Calculated properties

r2SCAN predicts that Re at the (10-12)[1-210] symmetric tilt grain boundary of hcp Ru (substituting for Ru 2.9 Å from the boundary plane, one solute atom per 0.69 nm²) (remark: this method missed its lab check) has a dopant or impurity segregation energy, bulk Ru substitutional site as zero (negative if trapped) of -0.05 eV.